r²SCAN+rVV10 shifted to the HSE06 gap predicts that K2VSe2S [P-1] has an index of refraction at 589 nm along a principal axis tilted 9° from a of 2.16, a principal refractive index at 589 nm approximately along b* of 2.49 and a principal refractive index at 589 nm (axis nearly normal to the ab plane) of 2.90.

r²SCAN shifted to the HSE06 gap gives AgCuF4 [C2/c, no. 15] a refractive index n along [010] at λ = 589 nm of 0.82, a refractive index at 589 nm at 20° to the c axis of 0.57 and an index of refraction at 589 nm along a principal axis tilted 19° from a of 2.26.

r²SCAN+rVV10 shifted to the HSE06 gap gives In3SeCl7 [P3m1, no. 156] a no(589 nm) of 2.03 and a nc(589 nm) of 1.99.

r²SCAN shifted to the HSE06 gap predicts that Li6BeZrF12 [I41/amd] has a no(589 nm) of 1.44 and a nc(589 nm) of 1.43.

r²SCAN+rVV10 shifted to the HSE06 gap gives CuAuAl2Te4 [I-4] a no(589 nm) of 3.46 and a nc(589 nm) of 3.43.

r²SCAN+rVV10 shifted to the HSE06 gap predicts that C4H3N5O3 [P21/c, no. 14] has a refractive index at 589 nm at 41° to the c axis of 1.70, a refractive index n along [010] at λ = 589 nm of 2.14 and an index of refraction at 589 nm along a principal axis tilted 13° from a of 2.75.

r²SCAN shifted to the HSE06 gap gives Li6Sn2O7 [P-1] a refractive index at 589 nm at 42° to the c axis of 1.76, an index of refraction at 589 nm along a principal axis tilted 44° from a of 1.78 and a n(589 nm) at 15° from the b axis of 1.79.

r²SCAN+rVV10 shifted to the HSE06 gap gives BaAg2SnTeSe3 [P1, no. 1] a n(589 nm) at 47° from the b axis of 2.94, an index of refraction at 589 nm along a principal axis tilted 36° from a of 3.28 and a principal refractive index at 589 nm (axis nearly normal to the ab plane) of 3.35.

r²SCAN shifted to the HSE06 gap predicts that ZnCm2TiO6 [P21/c] has a refractive index at 589 nm at 16° to the c axis of 2.24, an index of refraction at 589 nm along a principal axis tilted 19° from a of 2.27 and a refractive index n along [010] at λ = 589 nm of 2.27.

r²SCAN shifted to the HSE06 gap gives Na6MgO4 [P63mc, no. 186] a no(589 nm) of 1.66 and a nc(589 nm) of 1.65.

r²SCAN shifted to the HSE06 gap gives Li3Tb2DyS6 [C2/m] a refractive index along c* at a wavelength of 589 nm of 2.37, a refractive index n along [010] at λ = 589 nm of 2.49 and a refractive index n along [100] at λ = 589 nm of 2.49.

r²SCAN+U shifted to the HSE06 gap gives Ac2ZnCrO6 [P4/mmm, no. 123] a no(589 nm) of 2.42 and a nc(589 nm) of 2.18.

r²SCAN+rVV10 shifted to the HSE06 gap gives K4YNp3S8 [R-3m] a no(589 nm) of 2.81 and a nc(589 nm) of 2.25.

r²SCAN shifted to the HSE06 gap predicts that LiHgNpO5 [C2/c, no. 15] has a refractive index n along [010] at λ = 589 nm of 2.17, an index of refraction at 589 nm along a principal axis tilted 3° from a of 2.27 and a principal refractive index at 589 nm (axis nearly normal to the ab plane) of 2.34.

r²SCAN shifted to the HSE06 gap gives La2MoTe3O12 [Pnma, no. 62] a refractive index n along [100] at λ = 589 nm of 2.04, a refractive index n along [010] at λ = 589 nm of 2.05 and a nc(589 nm) of 2.06.

r²SCAN shifted to the HSE06 gap + SOC predicts that RbUO3Br [P21/m, no. 11] has an index of refraction at 589 nm along a principal axis tilted 22° from a of 1.86, a refractive index at 589 nm at 36° to the c axis of 1.91 and a refractive index n along [010] at λ = 589 nm of 2.01.

r²SCAN shifted to the HSE06 gap gives Ra2Rh3O8 [P-1, no. 2] a n(589 nm) at 34° from the b axis of 2.26, a refractive index at 589 nm at 10° to the c axis of 1.95 and an index of refraction at 589 nm along a principal axis tilted 27° from a of 3.45.

r²SCAN+rVV10 shifted to the HSE06 gap predicts that K2YGaBr6 [R3] has a no(589 nm) of 1.91 and a nc(589 nm) of 1.89.

r²SCAN+rVV10 shifted to the HSE06 gap predicts that KSrTbBr6 [P-31c, no. 163] has a no(589 nm) of 1.77 and a nc(589 nm) of 1.75.

r²SCAN shifted to the HSE06 gap predicts that Na9ScMo6O24 [R-3, no. 148] has a no(589 nm) of 1.85 and a nc(589 nm) of 1.83.

r²SCAN+rVV10 shifted to the HSE06 gap predicts that AgHI2 [Pccm, no. 49] has a refractive index n along [100] at λ = 589 nm of 2.31, a refractive index n along [010] at λ = 589 nm of 2.31 and a nc(589 nm) of 2.07.

r²SCAN+rVV10 shifted to the HSE06 gap gives LiBa2UTe5 [Cmc21, no. 36] a refractive index n along [100] at λ = 589 nm of 2.63, a refractive index n along [010] at λ = 589 nm of 2.93 and a nc(589 nm) of 2.54.

r²SCAN shifted to the HSE06 gap predicts that Na3MnV3S8 [R-3m, no. 166] has a no(589 nm) of 2.16 and a nc(589 nm) of 2.39.

r²SCAN+U shifted to the HSE06 gap predicts that Fe3BO6 [Pnma, no. 62] has a refractive index n along [100] at λ = 589 nm of 2.29, a refractive index n along [010] at λ = 589 nm of 2.31 and a nc(589 nm) of 2.24.